First-principles data

With PBEsol, we obtain for AcAl$_{2}$Si$_{2}$ [No. 139] (wavelength: 555, thickness: 10) a b* color value (+ yellow, − blue) of 4, a chroma √(a*² + b*²) of 4, a total solar absorptance of a smooth, flat surface of 31 %, a visible light transmittance of a film 10 nm thick of 14 %, a hyperbolic bandwidth of 0.00 eV and a reflectance difference between polarizations at 555 nm of 11 points.
Calculations on BaZnSb$_{8}$ [No. 129] (wavelength: 633, thickness: 10) with PBEsol yield a b* color value (+ yellow, − blue) of 10, a chroma √(a*² + b*²) of 10, a total solar absorptance of a smooth, flat surface of 16 %, a visible light transmittance of a film 10 nm thick of 30 %, a hyperbolic bandwidth of 0.48 eV and a reflectance difference between polarizations at 633 nm of 4 points.
Calculations on LiCaCd [No. 74] (wavelength: 633, thickness: 10) with PBEsol yield a b* color value (+ yellow, − blue) of 10, a chroma √(a*² + b*²) of 10, a total solar absorptance of a smooth, flat surface of 23 %, a visible light transmittance of a film 10 nm thick of 54 %, a hyperbolic bandwidth of 0.00 eV and a reflectance difference between polarizations at 633 nm of 15 points.
With PBE, we obtain for Os$_{2}$ZrAl [No. 225] (wavelength: 633, thickness: 10) a b* color value (+ yellow, − blue) of 10, a chroma √(a*² + b*²) of 11, a total solar absorptance of a smooth, flat surface of 48 %, a visible light transmittance of a 10 nm thick film of 15 % and a hyperbolic bandwidth of 0.00 eV.
With r2SCAN+rVV10, we obtain for Li$_{2}$PdPt [No. 62] (wavelength: 633, thickness: 10) a b* color value (+ yellow, − blue) of 4, a chroma √(a*² + b*²) of 4, a total solar absorptance of a smooth, flat surface of 36 %, a visible light transmittance of a film 10 nm thick of 52 %, a hyperbolic bandwidth of 1.60 eV and a reflectance difference between polarizations at 633 nm of 51 points.